Computed values

- tungsten thermal ALD on the W(110) surface by alternating WO$_{2}$Cl$_{2}$ and SiH(CH$_{3}$)$_{3}$ pulses, doses: 10 Pa for 2 s then 100 Pa for 10 s, with 5 s purges: a mean-field microkinetic model on optB88-vdW//rev-vdW-DF2 (worse than guessing on published processes) (remark: this model missed its lab check; some by-products' volatility is assumed; saturation is unsure, as dense layers rebuild the surface; self-limited growth, with solid SiO2 favoured) net W growth per cycle (400 °C) 0.28 atoms/nm²